Computed values

When LiCuO2 (I41/amd) is calculated with r2SCAN+U, the net moment is 0.00 μB/atom.
We ran DFT-r2SCAN on Ca6Ti3Ta5N14 (No. 166) and found that its net moment is 0.00 μB/atom.
When BaTe3O8 (No. 84) is calculated with HSE06+D3, the net moment is 0.00 μB/atom.
We ran DFT-r2SCAN on Ni3Ga4Ge4 (P-43m) and found that its net moment is 0.00 μB/atom.
We ran DFT-r2SCAN on Nb6InBi (No. 200) (remark: the magnetic order is undecided) and found that its net moment is 0.08 μB/atom.
We ran r2SCAN+rVV10 on CdRe2O8 (No. 164) and found that its net moment is 0.00 μB/atom.
When Zn3BeSe4 (No. 215) is calculated with DFT-r2SCAN, the net moment is 0.00 μB/atom.
We ran DFT-r2SCAN on YScSi2O4N2 (P-1) and found that its net moment is 0.00 μB/atom.
When Ta5Se8 (No. 51) is calculated with r2SCAN+rVV10 (remark: the magnetic order is undecided), the net moment is 0.00 μB/atom.
When Ba2Pd (No. 141) is calculated with DFT-PBEsol, the net moment is 0.00 μB/atom.
When Ba2SnTaO6 (Fm-3m) is calculated with DFT-r2SCAN, the net moment is 0.00 μB/atom.
When BaHgSnP2 (No. 9) is calculated with r2SCANh, the net moment is 0.00 μB/atom.
When HgCd3Te4 (P-43m) is calculated with r2SCAN+rVV10, the net moment is 0.00 μB/atom.
When AcAlS3 (Pnma) is calculated with DFT-r2SCAN, the net moment is 0.00 μB/atom.
When Cu4Si2SeS5 (No. 1) is calculated with DFT-r2SCAN, the net moment is 0.00 μB/atom.
When TlPaO3 (No. 221) is calculated with DFT-HSE06, the net moment is 0.00 μB/atom.
We ran r2SCAN+rVV10 on Cs4Pb3Ge (No. 218) and found that its net moment is 0.00 μB/atom.
When Cd2GaC (P-31m) is calculated with DFT-r2SCAN, the net moment is 0.00 μB/atom.
We ran r2SCANh on BaAl9Bi2Sb7Te (No. 160) and found that its net moment is 0.00 μB/atom.
When Au2SiTe3 (Cmc21) is calculated with r2SCAN+rVV10, the net moment is 0.00 μB/atom.
We ran DFT-r2SCAN on cubic BaF2 and found that its net moment is 0.00 μB/atom.